With detailed balance with unit sticking on rev-vdW-DF2, we obtain for SiH2F2 adsorbed on Mo/Si-terminated tetragonal MoSi2(110) (remark: this method missed its lab check on binding energies) a log10 of the thermal desorption rate constant k_des in s⁻¹ at 200 °C of 3.1, a log10 of the thermal desorption rate constant k_des in s⁻¹ at 300 °C of 5.4 and a log10 of the thermal desorption rate constant k_des in s⁻¹ at 400 °C of 7.0.
With detailed balance with unit sticking on optB88-vdW//rev-vdW-DF2, we obtain for cod adsorbed on Ru(0001) (cod: 1,5-cyclooctadiene) (remark: the same calculation in rev-vdW-DF2 missed its lab check on binding energies) a log10 of the thermal desorption rate constant k_des in s⁻¹ at 200 °C of -3.9, a log10 of the thermal desorption rate constant k_des in s⁻¹ at 300 °C of 0.2 and a log10 of the thermal desorption rate constant k_des in s⁻¹ at 400 °C of 3.0.